formula	symmetry	system	functional	density of electronic states g(E) within roughly 0.2 eV on either side of the Fermi level [states/eV per atom]	⟨vF⟩ [10⁵ m/s]
ordered Hf0.5Zr0.5	P-6m2	pressure: 3 GPa	DFT-PBEsol	0.895	3.046